First-principles data

a free-standing (100) film of 8 cation layers cut from tetragonal (P42/nmc) Hf0.5Zr0.5O2, indexed on a 3.6 × 3.6 × 5.2 Å cell, Hf and Zr in alternate planes, with 1 × (3 O replaced by 2 N) on each face per 37 Å² cell; one-shot HSE06 on r2SCAN+rVV10 orbitals and geometries (remark: this method missed its lab check; it may have no barrier to the lower form; only metastable; the k-mesh can miss a band edge); IP (bulk VBM, higher-vacuum-level side): 7.16 eV; bulk-based ionization potential (IP) of the surface with lower E_vac: 6.93 eV